Task: estimate the PBEsol + harmonic transition-state theory on rescaled r2SCAN geometries and vibrations result for Fᵢ diffusion in trigonal Ta₂N (space group P3̄1m, No. 162) (fast-diffusion direction, which lies in the (001) plane, HF/H₂ atmosphere at 1 bar per gas, dilute-limit model excluding compound formation) (remark: not checked against measurements; reaching this path from the most stable site may cost more).
Answer: log10 of the permeability in atoms/(m s) (100 °C) -30.3, log10 of the permeability in atoms/(m s) (400 °C) -9.2 and log10 of the permeability in atoms/(m s) (800 °C) 0.7

Task: estimate the r2SCAN + harmonic transition-state theory result for Arᵢ diffusion in cubic Rh (space group Fm3̄m, No. 225) (exposed to argon at 1 bar, assuming the solute remains dilute and no compound precipitates) (remark: not checked against measurements; the small cell strains the interstitial, raising its energy; the small cell strains the saddle, raising its energy).
Answer: log10 of the permeability in atoms/(m s) (100 °C) -161.0, log10 of the permeability in atoms/(m s) (400 °C) -82.4 and log10 of the permeability in atoms/(m s) (800 °C) -45.9

Task: estimate the RPBE + harmonic transition-state theory on rescaled r2SCAN geometries and vibrations result for Nᵢ diffusion in cubic Al (space group Fm3̄m, No. 225) (NH₃/H₂ atmosphere at 1 bar per gas, treated as a dilute solid solution with no compound precipitation) (remark: the same calculation in r2SCAN missed its lab check on diffusivities; beyond the dilute limit, so only a formal value).
Answer: log10 of the permeability in atoms/(m s) (100 °C) 9.6, log10 of the permeability in atoms/(m s) (400 °C) 16.2 and log10 of the permeability in atoms/(m s) (800 °C) 19.4

Q: What does r2SCAN+rVV10 + harmonic transition-state theory on rescaled r2SCAN geometries and vibrations give for C migration by the interstitial mechanism in TaN (space group P-6m2) (at rest C takes a site of N and pushes that atom out, in the fastest direction, within the (001) plane, under 1 bar each of CH4 and H2, as if the solution stayed dilute and no compound formed) (remark: not checked against measurements; a lower path may have been missed)?
A: The log10 of the permeability in atoms/(m s) (100 °C) is -100.6, the log10 of the permeability in atoms/(m s) (400 °C) is -43.2 and the log10 of the permeability in atoms/(m s) (800 °C) is -16.4.

Q: What does r2SCAN + harmonic transition-state theory give for Fᵢ diffusion in hexagonal Pd₂Si (space group P6̄2m, No. 189) (HF/H₂ atmosphere with 1 bar of each gas, along the fastest direction [001], extrapolated from the dilute regime assuming no compound forms) (remark: not checked against measurements)?
A: The log10 of the permeability in atoms/(m s) (100 °C) is -20.3, the log10 of the permeability in atoms/(m s) (400 °C) is -3.3 and the log10 of the permeability in atoms/(m s) (800 °C) is 4.7.

Task: estimate the r2SCAN + harmonic transition-state theory result for Oᵢ diffusion in cubic Cu (space group Fm3̄m, No. 225) (H₂O/H₂ atmosphere at 1 bar per gas, treated as a dilute solid solution with no compound precipitation) (remark: this method missed its lab check on diffusivities).
Answer: log10 of the permeability in atoms/(m s) (100 °C) -19.5, log10 of the permeability in atoms/(m s) (400 °C) -1.6 and log10 of the permeability in atoms/(m s) (800 °C) 6.8

Task: estimate the PBEsol + harmonic transition-state theory on rescaled RPBE geometries and vibrations result for Heᵢ diffusion in cubic Ni (space group Fm3̄m, No. 225) (ferromagnetic, under 1 bar of He, as if the solution stayed dilute and no compound formed) (remark: not checked against measurements; rough, as the barrier is comparable to kT).
Answer: log10 of the permeability in atoms/(m s) (100 °C) -47.2, log10 of the permeability in atoms/(m s) (400 °C) -18.5 and log10 of the permeability in atoms/(m s) (800 °C) -5.3

Q: What does PBEsol + harmonic transition-state theory on rescaled r2SCAN geometries and vibrations give for Clᵢ diffusion in cubic CoAl (space group Pm3̄m, No. 221) (P_Cl₂ = 1 bar, hypothetical dilute solution with compound formation suppressed) (remark: not checked against measurements; run without spin, though r2SCAN would give the crystal moments; the small cell strains the interstitial, raising its energy; the small cell strains the saddle, raising its energy)?
A: The log10 of the permeability in atoms/(m s) (100 °C) is -77.7, the log10 of the permeability in atoms/(m s) (400 °C) is -35.2 and the log10 of the permeability in atoms/(m s) (800 °C) is -15.5.

Q: What does RPBE + harmonic transition-state theory on rescaled r2SCAN geometries and vibrations give for Bᵢ diffusion in orthorhombic TiSi₂ (space group Fddd, No. 70) (shortest axis a, longest axis c, along the fastest diffusion direction [010], exposed to B₂H₆ and H₂ at 1 bar each, treated as a dilute solid solution with no compound forming) (remark: not checked against measurements)?
A: The log10 of the permeability in atoms/(m s) (100 °C) is -2.0.

Task: estimate the RPBE + harmonic transition-state theory on rescaled r2SCAN geometries and vibrations result for Fᵢ diffusion in cubic ZrN (space group Fm3̄m, No. 225) (HF/H₂ atmosphere at 1 bar per gas, treated as a dilute solid solution with no compound precipitation) (remark: not checked against measurements).
Answer: log10 of the permeability in atoms/(m s) (100 °C) -45.9, log10 of the permeability in atoms/(m s) (400 °C) -17.6 and log10 of the permeability in atoms/(m s) (800 °C) -4.4

Q: What does RPBE + harmonic transition-state theory give for Cᵢ diffusion in cubic Fe (space group Im3̄m, No. 229) (ferromagnetic, CH₄ and H₂ partial pressures of 1 bar each, assuming a dilute solution and no compound formation) (remark: this method missed its lab check on diffusivities)?
A: The log10 of the permeability in atoms/(m s) (100 °C) is -5.5 and the log10 of the permeability in atoms/(m s) (400 °C) is 9.4.

Q: What does r2SCAN+rVV10 + harmonic transition-state theory on rescaled r2SCAN geometries and vibrations give for Oᵢ diffusion in hexagonal Hf (space group P6₃/mmc, No. 194) (along the fastest axis, almost isotropic, O₂ pressure of 1 bar, dilute-solution approximation, compound formation neglected) (remark: the same calculation in r2SCAN missed its lab check on diffusivities; beyond the dilute limit, so only a formal value)?
A: The log10 of the permeability in atoms/(m s) (100 °C) is 69.5, the log10 of the permeability in atoms/(m s) (400 °C) is 46.5 and the log10 of the permeability in atoms/(m s) (800 °C) is 35.9.

Task: estimate the PBEsol + harmonic transition-state theory on rescaled r2SCAN geometries and vibrations result for P migration by the interstitial mechanism in CuAl2 (space group I4/mcm) (in the fastest direction, along [001], under 1 bar each of PH3 and H2, as if the solution stayed dilute and no compound formed) (remark: not checked against measurements).
Answer: log10 of the permeability in atoms/(m s) (100 °C) 5.4, log10 of the permeability in atoms/(m s) (400 °C) 13.3 and log10 of the permeability in atoms/(m s) (800 °C) 17.1

Task: estimate the r2SCAN + harmonic transition-state theory result for H migration by the interstitial mechanism in V2AlC (space group P63/mmc) (no tunneling, in the fastest direction, within the (001) plane, under 1 bar of H2, as if the solution stayed dilute and no compound formed) (remark: not checked against measurements).
Answer: log10 of the permeability in atoms/(m s) (100 °C) 9.0, log10 of the permeability in atoms/(m s) (400 °C) 13.4 and log10 of the permeability in atoms/(m s) (800 °C) 15.5

Q: What does r2SCAN+rVV10 + harmonic transition-state theory on rescaled r2SCAN geometries and vibrations give for Sᵢ diffusion in cubic Ir (space group Fm3̄m, No. 225) (P_S₂ = 1 bar, hypothetical dilute solution with compound formation suppressed) (remark: not checked against measurements; the small cell strains the interstitial, raising its energy; the small cell strains the saddle, raising its energy)?
A: The log10 of the permeability in atoms/(m s) (100 °C) is -68.2, the log10 of the permeability in atoms/(m s) (400 °C) is -30.2 and the log10 of the permeability in atoms/(m s) (800 °C) is -12.4.

Task: estimate the r2SCAN + harmonic transition-state theory on rescaled RPBE geometries and vibrations result for O migration by the interstitial mechanism in Co (space group Fm-3m) (ferromagnetic, under 1 bar of O2, as if the solution stayed dilute and no compound formed) (remark: the same calculation in RPBE missed its lab check on diffusivities; this functional tends to overestimate metals' moments; beyond the dilute limit, so only a formal value).
Answer: log10 of the permeability in atoms/(m s) (100 °C) 4.5

Task: estimate the PBEsol + harmonic transition-state theory on rescaled r2SCAN geometries and vibrations result for Nᵢ diffusion in cubic PtAl₂ (space group Fm3̄m, No. 225) (P_N₂ = 1 bar, hypothetical dilute solution with compound formation suppressed) (remark: not checked against measurements; a lower, broken-up form of the interstitial isn't counted).
Answer: log10 of the permeability in atoms/(m s) (100 °C) -3.1, log10 of the permeability in atoms/(m s) (400 °C) 6.4 and log10 of the permeability in atoms/(m s) (800 °C) 11.0

Task: estimate the RPBE + harmonic transition-state theory on rescaled r2SCAN geometries and vibrations result for Nᵢ diffusion in cubic TaC (space group Fm3̄m, No. 225) (P_N₂ = 1 bar, hypothetical dilute solution with compound formation suppressed) (remark: not checked against measurements).
Answer: log10 of the permeability in atoms/(m s) (100 °C) -53.8, log10 of the permeability in atoms/(m s) (400 °C) -21.8 and log10 of the permeability in atoms/(m s) (800 °C) -6.9

Task: estimate the PBEsol + harmonic transition-state theory on rescaled r2SCAN geometries and vibrations result for Ar migration by the interstitial mechanism in TiN (space group Fm-3m) (at rest Ar takes a site of N and pushes that atom out, under 1 bar of Ar, as if the solution stayed dilute and no compound formed) (remark: not checked against measurements; the small cell strains the interstitial, raising its energy; the small cell strains the saddle, raising its energy).
Answer: log10 of the permeability in atoms/(m s) (100 °C) -200.6, log10 of the permeability in atoms/(m s) (400 °C) -104.4 and log10 of the permeability in atoms/(m s) (800 °C) -59.8

Task: estimate the r2SCAN+rVV10 + harmonic transition-state theory on rescaled r2SCAN geometries and vibrations result for Oᵢ diffusion in cubic Pd (space group Fm3̄m, No. 225) (P_O₂ = 1 bar, hypothetical dilute solution with compound formation suppressed) (remark: the same calculation in r2SCAN missed its lab check on diffusivities; run without spin, though r2SCAN would give the crystal moments).
Answer: log10 of the permeability in atoms/(m s) (100 °C) 0.6, log10 of the permeability in atoms/(m s) (400 °C) 8.4 and log10 of the permeability in atoms/(m s) (800 °C) 12.0

Task: estimate the r2SCAN + harmonic transition-state theory result for Oᵢ diffusion in cubic NiAl (space group Pm3̄m, No. 221) (P_O₂ = 1 bar, hypothetical dilute solution with compound formation suppressed) (remark: not checked against measurements; rough, as the barrier is comparable to kT; beyond the dilute limit, so only a formal value).
Answer: log10 of the permeability in atoms/(m s) (100 °C) 24.1, log10 of the permeability in atoms/(m s) (400 °C) 21.2 and log10 of the permeability in atoms/(m s) (800 °C) 19.9

Task: estimate the r2SCAN+rVV10 + harmonic transition-state theory on rescaled r2SCAN geometries and vibrations result for Clᵢ diffusion in cubic Mo (space group Im3̄m, No. 229) (P_Cl₂ = 1 bar, hypothetical dilute solution with compound formation suppressed) (remark: not checked against measurements).
Answer: log10 of the permeability in atoms/(m s) (100 °C) -67.2, log10 of the permeability in atoms/(m s) (400 °C) -29.5 and log10 of the permeability in atoms/(m s) (800 °C) -12.0

Q: What does r2SCAN+rVV10 + harmonic transition-state theory on rescaled r2SCAN geometries and vibrations give for Nᵢ diffusion in cubic RuAl (space group Pm3̄m, No. 221) (P_N₂ = 1 bar, hypothetical dilute solution with compound formation suppressed) (remark: not checked against measurements)?
A: The log10 of the permeability in atoms/(m s) (100 °C) is -14.2, the log10 of the permeability in atoms/(m s) (400 °C) is 0.2 and the log10 of the permeability in atoms/(m s) (800 °C) is 7.0.

Task: estimate the r2SCAN+rVV10 + harmonic transition-state theory on rescaled r2SCAN geometries and vibrations result for O migration by the interstitial mechanism in IrAl (space group Pm-3m) (under 1 bar of O2, as if the solution stayed dilute and no compound formed) (remark: not checked against measurements; the real crystal is probably full of vacancies, unlike this ideal one).
Answer: log10 of the permeability in atoms/(m s) (100 °C) 0.9, log10 of the permeability in atoms/(m s) (400 °C) 8.4 and log10 of the permeability in atoms/(m s) (800 °C) 11.9

Task: estimate the r2SCAN+rVV10 + harmonic transition-state theory on rescaled r2SCAN geometries and vibrations result for Fᵢ diffusion in cubic AuAl₂ (space group Fm3̄m, No. 225) (P_F₂ = 1 bar, hypothetical dilute solution with compound formation suppressed) (remark: not checked against measurements; the barrier differs much at the rougher settings that chose the path; in at least one functional the barrier is too small to resolve; beyond the dilute limit, so only a formal value).
Answer: log10 of the permeability in atoms/(m s) (100 °C) 43.7, log10 of the permeability in atoms/(m s) (400 °C) 32.6 and log10 of the permeability in atoms/(m s) (800 °C) 27.5

Q: What does RPBE + harmonic transition-state theory on rescaled r2SCAN geometries and vibrations give for H migration by the interstitial mechanism in Zr (space group P63/mmc) (no tunneling, in the fastest direction, nearly isotropic, under 1 bar of H2, as if the solution stayed dilute and no compound formed) (remark: the same calculation in r2SCAN missed its lab check on activation energies; beyond the dilute limit, so only a formal value)?
A: The log10 of the permeability in atoms/(m s) (100 °C) is 17.8, the log10 of the permeability in atoms/(m s) (400 °C) is 18.6 and the log10 of the permeability in atoms/(m s) (800 °C) is 18.9.

Task: estimate the RPBE + harmonic transition-state theory on rescaled r2SCAN geometries and vibrations result for Fᵢ diffusion in tetragonal TiAl₃ (space group I4/mmm, No. 139) (fastest direction, in the (001) plane, at 1 bar F₂, assuming a dilute solution and no compound formation) (remark: not checked against measurements; beyond the dilute limit, so only a formal value).
Answer: log10 of the permeability in atoms/(m s) (100 °C) 28.6, log10 of the permeability in atoms/(m s) (400 °C) 23.8 and log10 of the permeability in atoms/(m s) (800 °C) 21.7

Task: estimate the PBEsol + harmonic transition-state theory on rescaled r2SCAN geometries and vibrations result for Oᵢ diffusion in cubic Ni₃Al (space group Pm3̄m, No. 221) (H₂O/H₂ atmosphere at 1 bar per gas, treated as a dilute solid solution with no compound precipitation) (remark: not checked against measurements; run without spin, though r2SCAN would give the crystal moments).
Answer: log10 of the permeability in atoms/(m s) (100 °C) -19.5, log10 of the permeability in atoms/(m s) (400 °C) -1.7 and log10 of the permeability in atoms/(m s) (800 °C) 6.6

Q: What does r2SCAN+rVV10 + harmonic transition-state theory on rescaled r2SCAN geometries and vibrations give for Clᵢ diffusion in cubic W (space group Im3̄m, No. 229) (HCl/H₂ atmosphere at 1 bar per gas, treated as a dilute solid solution with no compound precipitation) (remark: not checked against measurements)?
A: The log10 of the permeability in atoms/(m s) (100 °C) is -111.1, the log10 of the permeability in atoms/(m s) (400 °C) is -54.1 and the log10 of the permeability in atoms/(m s) (800 °C) is -27.6.

Q: What does r2SCAN + harmonic transition-state theory give for H migration by the interstitial mechanism in Nb2N (space group P-31m) (no tunneling, in the fastest direction, within the (001) plane, under 1 bar of H2, as if the solution stayed dilute and no compound formed) (remark: not checked against measurements; reaching this path from the most stable site may cost more)?
A: The log10 of the permeability in atoms/(m s) (100 °C) is 11.8, the log10 of the permeability in atoms/(m s) (400 °C) is 14.9 and the log10 of the permeability in atoms/(m s) (800 °C) is 16.4.

Q: What does RPBE + harmonic transition-state theory on rescaled r2SCAN geometries and vibrations give for Nᵢ diffusion in cubic OsAl (space group Pm3̄m, No. 221) (NH₃/H₂ atmosphere at 1 bar per gas, treated as a dilute solid solution with no compound precipitation) (remark: not checked against measurements)?
A: The log10 of the permeability in atoms/(m s) (100 °C) is -24.3, the log10 of the permeability in atoms/(m s) (400 °C) is -2.7 and the log10 of the permeability in atoms/(m s) (800 °C) is 7.6.

Task: estimate the r2SCAN+rVV10 + harmonic transition-state theory on rescaled r2SCAN geometries and vibrations result for Hᵢ diffusion in cubic Al₃Sc (space group Pm3̄m, No. 221) (over-barrier hopping only, P_H₂ = 1 bar, extrapolated from the dilute limit, compound precipitation ignored) (remark: not checked against measurements).
Answer: log10 of the permeability in atoms/(m s) (100 °C) 7.8, log10 of the permeability in atoms/(m s) (400 °C) 12.9 and log10 of the permeability in atoms/(m s) (800 °C) 15.3